r2SCAN+U predicts that Cs2NaWBr6 in Fm-3m has a calculated density of 4.68 g cm⁻³ and an energy relative to the most stable decomposition products of -21 meV per atom.
r2SCAN+rVV10 gives rhombohedral LaH2Br in R-3m a calculated density of 4.94 g cm⁻³, an energy relative to the most stable decomposition products of -14 meV per atom and a cohesive energy of 3.88 eV/atom.
DFT-r2SCAN gives hexagonal Sc5Ge3 in P6_3/mcm a calculated density of 4.57 g cm⁻³, a cohesive energy of 4.89 eV/atom and a total DOS at the Fermi energy of 0.55 per eV per atom.
DFT-r2SCAN predicts that tetragonal YEuN2 in P4/mmm has a calculated density of 7.29 g cm⁻³, an energy relative to the most stable decomposition products of 13 meV per atom, a cohesive energy of 5.48 eV/atom and a total DOS at the Fermi energy of 0.80 per eV per atom.
r2SCAN+rVV10 predicts that cubic CuTlS in P2_13 has a calculated density of 7.97 g cm⁻³, an energy relative to the most stable decomposition products of 17 meV per atom and a cohesive energy of 3.52 eV/atom.
DFT-r2SCAN predicts that MgAu2Pb in P63/mmc has a calculated density of 12.05 g cm⁻³, an energy relative to the most stable decomposition products of 96 meV per atom, a cohesive energy of 3.11 eV/atom and a total DOS at the Fermi energy of 0.31 per eV per atom.
DFT-r2SCAN gives Cs3Cu3Se4 in Immm a calculated density of 5.06 g cm⁻³, an energy relative to the most stable decomposition products of 50 meV per atom, a cohesive energy of 3.14 eV/atom and a total DOS at the Fermi energy of 0.45 per eV per atom.
DFT-r2SCAN predicts that Ba3SiO5 in I4/mcm has a calculated density of 5.75 g cm⁻³, an energy relative to the most stable decomposition products of -5 meV per atom and a cohesive energy of 5.93 eV/atom.